{"compound": "bare MgO(100)", "system": "Xe atom (no bond to the surface) of reacted XeF2 (split into Xe (with no bond to the surface) and 2 × F (on Mg)), coverage 0.71 per nm²", "method": "r²SCAN on r²SCAN+rVV10 geometries", "remark": "other products may be lower", "Xe Bader charge (ground state) [e]": 0.00, "net Bader charge of the core-ionized xenon atom, core-hole charge included [e]": 0.94, "number of electrons gained by the adsorbate on core-hole formation from Bader analysis, which overestimates the charge transfer": 0.07}
{"compound": "a-Si:H (10% H, H₁₂Si₁₀₈ cell)", "system": "one Xe atom, static geometry at the minimum-energy site of one simulation cell, centre 2.13 Å from the closest atom of the guest-free glass, closest contact Xe···H = 2.62 Å", "method": "r²SCAN+rVV10", "remark": "a learned potential made the glass", "Bader effective charge of xenon [e]": 0.01, "largest atomic displacement u_max (glass atoms only) [angstrom]": 0.49, "host strain energy [eV]": 0.29}